DFT results

r²SCAN+U gives K2FeSi3O9 (space group P-1) an E_f of -2.57 eV atom⁻¹.
DFT-r2SCAN gives Cr2AuB2 (space group I-4m2) a shear modulus of 118 GPa and a Young's modulus E of 295 GPa.